DFT results

r²SCAN run on iron germanide Fe6Ge5 (C2/m) finished: formation energy = 0.05 eV/atom
r2SCAN+U run on chromium oxide Cr5O6 (Cmmm) finished: formation energy = -1.99 eV/atom
r2SCANh run on AgBi2O2Br3 (I4/mmm) finished: formation energy = -1.02 eV/atom
GGA-PBEsol run on scandium cobalt phosphide ScCo4P2 (P4_2/mnm) finished: formation energy = -0.87 eV/atom
r²SCAN run on intermetallic Hf2Rh3Sn3 (P6_3/mcm) finished: formation energy = -0.59 eV/atom
r²SCAN run on intermetallic CeCoGa5 (P4/mmm) finished: formation energy = -0.43 eV/atom
GGA-PBE run on ScBeSi3 (Cmmm) finished: formation energy = -0.20 eV/atom
HSE run on SrLuCuTe3 (Pnma) finished: formation energy = -1.37 eV/atom
r²SCAN run on cesium copper fluoride CsCuF4 (P4/nmm) finished: formation energy = -2.21 eV/atom
r2SCAN+rVV10 run on AgCs2FrAt4 (I-42m) finished: formation energy = -1.19 eV/atom
r2SCAN+U run on Na2TlCrO4 (I-42m) finished: formation energy = -1.74 eV/atom
HSE06+D3 run on lithium gallium bromide LiGaBr4 (P2_1/c) finished: formation energy = -1.21 eV/atom